Compound  Theory  Remark  Result
the reaction cyclo[CH(O)CHCHCHCH]* → (Cp)* + O* on Ru(10-11)  RPBE//rev-vdW-DF2  -  activation energy from the adsorbed reactant 0.58 eV
CH$_3$NH* fragmentation step giving CH$_3$* + NH* on an Cu(111) slab  r2SCAN+rVV10//rev-vdW-DF2  the same calculation in rev-vdW-DF2 missed its lab check  activation energy from the adsorbed reactant 1.65 eV
dissociation of adsorbed C$_2$H$_2$ into CHC* and H* on Si-terminated t-WSi$_2$(112) (tetragonal)  rev-vdW-DF2  this method missed its lab check  activation energy from the adsorbed reactant 0.89 eV; transition-state level on the energy profile, with the gas-phase reactant as zero -1.38 eV
decomposition of adsorbed Ta(CH$_3$C(CH$_2$)CH$_3$)F$_4$ into adsorbed TaF$_4$ and adsorbed CH$_3$C(CH$_2$)CH$_3$ on the Al-terminated (110) surface of Al$_3$Ta  RPBE//rev-vdW-DF2  the barrier may be too low, as DFT didn't follow the whole path  activation energy from the adsorbed reactant 0.87 eV